Calculated properties

[r²SCAN+rVV10] cluster of 6 cobalt atoms on the bare La2O3(0001) surface, hexagonal polymorph, lowest flat-lying form: shortest Co-Co distance within the cluster = 2.29 Å, shortest distance to a surface O atom = 1.93 Å, net Bader charge on the cluster = 0.44 e, net Hirshfeld spin moment on the cluster = 11.9 μB, adhesion energy against the free cluster frozen in this shape (positive if bound) = 6.86 eV